compound & symmetry & theory & result \\
\hline
La2 Sc1 Te4 Y1 & P2/m & r2SCAN+rVV10 & reflectivity (450 nm) 15 %; reflectivity (550 nm) 16 %; reflectivity (633 nm) 30 %; reflectivity (650 nm) 32 % \\
pyroxene CaMnGe$_2$O$_6$ & - & r2SCAN+U & effective hole mass parallel to a 2.4 m₀; m$_h$* (∥ b) 2.6 m₀ \\
Cs3Re2OCl10 & I4/mmm & r2SCAN+rVV10 shifted to the HSE06 gap & n(0) 1.98; electronic dielectric constant 3.92; real part of the complex refractive index at 589 nm 2.12; static electronic birefringence 0.330; birefringence (λ = 589 nm) 0.573; direct absorption onset at α = 1 μm⁻¹ 1.73 eV \\
O6 Sr1 Ta2 & C2/m & r²SCAN & absolute value of the nuclear quadrupole coupling constant of tantalum 1134 MHz; position of the highest-frequency peak in the tantalum NQR spectrum 239 MHz \\